Computed values

BiSnSbTe4 (space group P2/m, monoclinic), two-dimensional crystal, 1 monolayer | LDA | electron affinity χ: 4.31 eV
GaIn5P5As (space group Pmm2, orthorhombic), neutral indium monovacancy (V_{In}) (site 3 of 5), pure-element reservoirs, 24-atom supercell | rMS-RPBEl (remark: doubtful: it includes the strain energy of another functional's geometry) | ΔE_f: 4.12 eV
ReMoS4 (space group Pm, monoclinic) | rVV10 | G_VRH: 32.53 GPa | VRH-averaged elastic modulus E: 81.61 GPa | Poisson's ratio ν_H in the Hill approximation: 0.254
In2Au6Pd (space group C2/m, monoclinic), (0 0 1) slab, t_film = 8.0 Å | GGA-PBEsol | work function φ: 5.04 eV
Mg3Y3AgCuZn (space group P-6) | LDA | DOS within ~0.4 eV of E_F: 0.865 states/eV per atom
AmOBr, sheet | GGA-PBEsol (remark: doubtful) | DOS within ~0.4 eV of E_F: 1.437 states/eV per atom | spin polarization around the Fermi energy: 100 %
Sn2Ge3SSe4 (space group Cm, monoclinic), neutral germanium monovacancy (V_{Ge}) (site 3 of 3), periodic cell with 30 atoms | TM | calculated HOMO-LUMO energy gap ΔE_HL: 0.000 eV
GaAl3Ni3 (space group R-3m, rhombohedral) | MACE-MPA-0 (machine-learned potential) | compression modulus: 140 GPa
MnNaRb2F6, (100)-oriented slab, ~12 Å thick, outermost F replaced by Br | HSE (remark: doubtful: the k-mesh, or the interpolation on it, may be too coarse) | magnetic moment per atom: 0.42 μ_B/atom
AlPd6Ta (space group P4/mmm, tetragonal), neutral tantalum-on-aluminum antisite (Ta_{Al}), periodic cell with 32 atoms | LAK | DOS within ~0.4 eV of E_F: 0.465 states/eV per atom
BiSn3Ag4Ba2 (space group P-4m2, tetragonal), tin-site antimony (Sb_{Sn}) (4-fold site), 1 of 12 replaced | HSE | substitutional energy: -0.22 eV
SnGe2 (space group Cm, monoclinic), germanium-site antimony (Sb_{Ge}) (site 6 of 8), 1 of 24 replaced | rMS-RPBEl (remark: doubtful: it includes the strain energy of another functional's geometry) | substitutional energy: 0.47 eV
SnPtMg2 (space group P4/mmm, tetragonal) | LDA | mean Fermi speed: 7.628 10⁵ m/s
CoFe4 (space group Fmmm, orthorhombic), (0 1 0) slab, t_film = 5.9 Å | GGA-PBEsol | work function φ: 5.02 eV
epsilon-titanium(II) oxide, titanium-site platinum (Pt_{Ti}) (6-fold site), 1 of 18 replaced | r²SCAN | substitutional energy: 6.57 eV
Al3Ag4 (space group R3, rhombohedral), neutral silver monovacancy (V_{Ag}) (site 1 of 2), Ag-rich case, periodic cell with 28 atoms | r²SCAN+SOC (remark: doubtful: it includes the strain energy of another functional's geometry) | ΔE_f: 0.56 eV
Pd5Mg2P2 (space group P4/mmm, tetragonal) | r²SCAN | unit cell dimension a: 4.052 Å | c-axis lattice parameter: 8.388 Å
Lu2GeSiO7 (space group Cm, monoclinic), neutral copper interstitial defect (Cu_{i}), periodic cell with 33 atoms | r²SCAN | M_tot per cell: 1 Bohr magnetons | maximum atom-resolved spin moment: 0.095 Bohr magnetons
Al2Ga2Yb (space group I4/mmm, tetragonal), (1 0 0) slab, t_film = 8.3 Å | HSE (remark: doubtful: it includes the strain energy of another functional's geometry) | surface energy per unit area: 0.90 J/m^2
AlIn4GaSe6 (space group Cm) | r²SCAN+D3(BJ) | effective mass of electrons: 0.14 m₀
PtSc6Se2 (space group P-62m, hexagonal) | HISS | DOS within ~0.4 eV of E_F: 0.681 states/eV per atom
Sn2MgNa6 (space group C2/m, monoclinic), (0 1 0) slab, t_film = 10.9 Å | SOGGA | DOS within ~0.2 eV of E_F: 0.204 states/eV per atom
monoclinic Y2O3 (space group C2/m), Se substituting for O (site 5 of 5), 1 in 18 | r²SCAN+D3(BJ) (remark: doubtful: it includes the strain energy of another functional's geometry) | substitutional energy: 4.55 eV
Ca2MgAsSb (space group Cmc21), (100) surface, 4.4 Å film | r²SCAN+D3(BJ) | ionization potential (IP): 3.59 eV